First-principles data

| Crystal | Symmetry | System | Theory | Semilocal ionisation energy [eV] | Semilocal electron affinity [eV] |
|---|---|---|---|---|---|
| TlBi5B10O24 | No. 7 | (010)-oriented surface | r²SCAN+rVV10 | 8.27 | 5.74 |